First-principles data

Li2ReH9 (space group Cm, #8) | r²SCAN shifted to the HSE06 gap | direct absorption edge (α = 1 μm⁻¹): 6.06 eV | computed E_onset − Eg: 0.30 eV | direct absorption edge (α = 10 μm⁻¹): 6.58 eV | α at 589 nm (direct transitions only): 0.00 per μm | photovoltaic efficiency limit of a 0.5 μm film from direct optical transitions: 0.0 %
C10H18Cu2N4O10 (space group P-1) | r²SCAN+rVV10 shifted to the HSE06 gap | direct absorption edge (α = 1 μm⁻¹): 4.12 eV | computed E_onset − Eg: 0.23 eV | direct absorption edge (α = 10 μm⁻¹): 5.02 eV | α at 589 nm (direct transitions only): 0.00 per μm | photovoltaic efficiency limit of a 0.5 μm film from direct optical transitions: 0.0 %
CsRbTl2Cl8 (space group I-4, #82) | r²SCAN+rVV10 shifted to the HSE06 gap | direct absorption edge (α = 1 μm⁻¹): 3.87 eV | computed E_onset − Eg: 0.01 eV | direct absorption edge (α = 10 μm⁻¹): 4.18 eV | α at 589 nm (direct transitions only): 0.00 per μm | photovoltaic efficiency limit of a 0.5 μm film from direct optical transitions: 0.1 %
NH4CrF4 (space group P42/mbc) | r²SCAN+U+rVV10 shifted to the HSE06 gap | direct absorption edge (α = 1 μm⁻¹): 5.89 eV | computed E_onset − Eg: 0.76 eV | direct absorption edge (α = 10 μm⁻¹): 6.87 eV | α at 589 nm (direct transitions only): 0.00 per μm | photovoltaic efficiency limit of a 0.5 μm film from direct optical transitions: 0.0 %
TlMnBrCl2 (space group P4/mmm, #123) | r²SCAN+U+rVV10 shifted to the HSE06 gap | direct absorption edge (α = 1 μm⁻¹): 4.84 eV | computed E_onset − Eg: 0.24 eV | direct absorption edge (α = 10 μm⁻¹): 5.11 eV | α at 589 nm (direct transitions only): 0.00 per μm | photovoltaic efficiency limit of a 0.5 μm film from direct optical transitions: 0.0 %
C12H12Ag2CoN8 (space group P-421c) | r²SCAN+rVV10 shifted to the HSE06 gap | direct absorption edge (α = 1 μm⁻¹): 4.45 eV | computed E_onset − Eg: 0.02 eV | direct absorption edge (α = 10 μm⁻¹): 4.63 eV | α at 589 nm (direct transitions only): 0.00 per μm | photovoltaic efficiency limit of a 0.5 μm film from direct optical transitions: 0.0 %
LaNb(PO4)2(SO4) (space group Cc, #9) | r²SCAN shifted to the HSE06 gap | direct absorption edge (α = 1 μm⁻¹): 4.26 eV | computed E_onset − Eg: 0.24 eV | direct absorption edge (α = 10 μm⁻¹): 4.45 eV | α at 589 nm (direct transitions only): 0.00 per μm | photovoltaic efficiency limit of a 0.5 μm film from direct optical transitions: 0.0 %
Cs3Cd2Br2Cl5 (space group I4/mmm) | r²SCAN+rVV10 shifted to the HSE06 gap | direct absorption edge (α = 1 μm⁻¹): 4.04 eV | computed E_onset − Eg: 0.44 eV | direct absorption edge (α = 10 μm⁻¹): 5.70 eV | α at 589 nm (direct transitions only): 0.00 per μm | photovoltaic efficiency limit of a 0.5 μm film from direct optical transitions: 0.0 %
SrReCl6 (space group R-3) | r²SCAN+rVV10 shifted to the HSE06 gap | direct absorption edge (α = 1 μm⁻¹): 3.02 eV | computed E_onset − Eg: 0.13 eV | direct absorption edge (α = 10 μm⁻¹): 3.23 eV | α at 589 nm (direct transitions only): 0.00 per μm | photovoltaic efficiency limit of a 0.5 μm film from direct optical transitions: 3.2 %
BaFeF5 (space group P21/c, #14) | r²SCAN+U shifted to the HSE06 gap | direct absorption edge (α = 1 μm⁻¹): 5.20 eV | computed E_onset − Eg: 0.08 eV | direct absorption edge (α = 10 μm⁻¹): 6.14 eV | α at 589 nm (direct transitions only): 0.00 per μm | photovoltaic efficiency limit of a 0.5 μm film from direct optical transitions: 0.0 %
C16H16N2O3 (space group P-1, #2) | r²SCAN+rVV10 shifted to the HSE06 gap | direct absorption edge (α = 1 μm⁻¹): 3.46 eV | computed E_onset − Eg: 0.08 eV | direct absorption edge (α = 10 μm⁻¹): 3.53 eV | α at 589 nm (direct transitions only): 0.00 per μm | photovoltaic efficiency limit of a 0.5 μm film from direct optical transitions: 1.4 %
tetragonal LaVO4 | r²SCAN shifted to the HSE06 gap | direct absorption edge (α = 1 μm⁻¹): 4.86 eV | computed E_onset − Eg: 0.28 eV | direct absorption edge (α = 10 μm⁻¹): 5.21 eV | α at 589 nm (direct transitions only): 0.00 per μm | photovoltaic efficiency limit of a 0.5 μm film from direct optical transitions: 0.0 %